Formula	Symmetry	System	Theory	θCW (linear response) [K]
trigonal CaMnZnP₂	P3m1	transition: Néel	r2SCAN linear response	-1066
ScFe2Ir5	I4/mmm	transition: Néel	r2SCAN linear response	-572
cubic Mo₇Mn	Im-3m	transition: Curie	PBE linear response	432